DFT results

compound; symmetry; functional; Fermi-level density of states g(E_F) in the presence of SOC [per eV per atom]
intermetallic GaBi; Fm-3m; r2SCAN+rVV10; 0.42
Ir3ZnIn2; P4/mmm; DFT (r2SCAN); 0.21